Simulation summary

1. Sr3AlO4F in I4/mcm, tetragonal, Cd substitutional on Al (Cd(Al)), 1 out of 4: r2SCAN+D4 (remark: doubtful: it includes the strain energy of another functional's geometry) substitution energy 8.2 eV
2. NbMo7 in P4/mmm, tetragonal, vanadium substitutional on Mo (site 1 of 4), 1 out of 28: GGA-PBEsol substitution energy -0.4 eV
3. HfSnS4 in P3m1, trigonal, Lu substitutional on Hf (Lu(Hf)) (site 1 of 2), 1 out of 6: vdW-DF-cx (remark: doubtful: it includes the strain energy of another functional's geometry) substitution energy 0.4 eV
4. NbRhAs2 in Pnma, Au substituting for Rh, 1 in 8: GGA-PBEsol substitution energy 1.2 eV
5. Sr2MgRh4As3 in C222, Ga substituting for As (4-fold site), 1 in 9: GGA-PBEsol substitution energy 0.5 eV
6. perovskite YTiO3 in Pnma, orthorhombic, P substitutional on O (P(O)) (5-fold site), 1 out of 24: MACE-MPA-0 (machine-learned potential) substitution energy 5.7 eV
7. cobalt distannide in I4/mcm, tetragonal, Ge substitutional on Co (Ge(Co)), 1 out of 8: PET-OMat-S (machine-learned potential) substitution energy 1.3 eV
8. YMn2Pd9 in P4/mmm, tetragonal, Zn substitutional on Pd (Zn(Pd)) (site 2 of 4), 1 out of 18: GGA-PBEsol (remark: not the ground state) substitution energy -0.8 eV